Calculated properties

Compound & Space group & Theory & Remark & Result \\
\hline
AgCuCdSiSe4 & I-4 & r2SCAN & - & thermal-expansion term (dE_g/dT)_TE at 300 K -0.07 meV/K; band gap shift due to zero-point lattice expansion -15 meV; implicit (lattice dilation) shift of Eg at 300 K from its static-lattice value -25 meV \\
Ag5AsSe4 & P1, no. 1 & r²SCAN with spin–orbit coupling & The undoped crystal's own electrons and holes change the coefficient by 10 μV/K or more up to 10¹⁸ per cm³ at 900 K, and the second set's often at heavier doping and lower temperature too. Those values hang on the gap, and on giving electrons and holes the same relaxation time. r2SCAN usually makes a gap too narrow. HSE06 gives these bands a gap of 1.52 eV & electrical conductivity per relaxation time σ/τ of the undoped material at 600 K 0.00024 ×10¹⁸ per Ω m s; electrical conductivity per relaxation time σ/τ of the undoped material at 900 K 0.014 ×10¹⁸ per Ω m s \\